DFT results

ScCoGe, film, in (101̄0) orientation,, ca. 11 Å thick, in the ordered crystal's own setting, outermost Sc sites occupied by Ti by DFT (r2SCAN) -> net spin moment 0.36 Bohr magnetons per atom
ordered Ga₀.₄Al₀.₆P (C2, No. 5) by DFT-PBEsol -> volume 20.3 Å³/atom
Cu2I3 (Cc), Ag substituting for Cu (site 2 of 2), 1 in 12 by GFN1-xTB (tight binding) -> N(E) within ~0.4 eV of EF 1.606 states/eV per atom
InGa2BAs4 (Cm), (010) surface, 9.8 Å film by hybrid DFT (HSE06) -> computed smallest valence-to-conduction band gap at the same k-point 1.459 eV
In₂AlP₂As (Cm, No. 8), Va_Al× center (next to 1 As and 3 P), 36-atom host supercell, chemical potentials taken from the elemental phases by hybrid DFT (HSE06) (remark: doubtful: it includes the strain energy of another functional's geometry) -> formation energy 4.22 eV
CaPdNiAl₅ (100) surface (Imm2, No. 44), 9.8 Å thick film by DFT (r2SCAN) -> nearest-neighbor distance averaged over all atoms 2.481 Å, z_max − z_min of the slab's atomic positions 7.860 Å, smallest interatomic separation 2.293 Å
SrMgZn2 (R-3m) by DFT (LDA) (remark: doubtful: it includes the strain energy of another functional's geometry) -> E_f -0.14 eV atom⁻¹
Ti2N2S (Cmc21), (010) surface, 8.9 Å film by optPBE-vdW -> ionization potential (IP) 5.98 eV
1T-zirconium ditelluride, Cu_Zr center, sublattice concentration 1/9 by hybrid DFT (HSE06) -> N(E) within ~0.4 eV of EF 0.260 states/eV per atom
Pb₅Sn₃S₈ (Pmm2, No. 25), Sn_Pb× center (site 1 of 4), 32-atom simulation cell by DFT (LDA) (remark: doubtful: the cells may differ in a second way, such as a distortion that only some of them made, so their differences needn't come from the stated change) -> computed energy separation between the highest filled and lowest empty states 0.000 eV
Nb2MoGa2 (P4/mbm), (100) surface, 13.5 Å film by DFT-PBEsol -> workfunction 4.32 eV
IrAl₂ (P31m, No. 157) by DFT (r2SCAN) -> length of lattice vector a 7.106 Å, unit-cell parameter c 2.970 Å